DFT results

When NbSe2Br2 (space group No. 12) is calculated with r2SCAN+D4, the density is 5.20 g cm⁻³ and the energy relative to the most stable decomposition products is -15 meV atom⁻¹. When RbAgTe (space group P213) is calculated with DFT-PBEsol, the density is 5.12 g cm⁻³ and the energy relative to the most stable decomposition products is 51 meV atom⁻¹.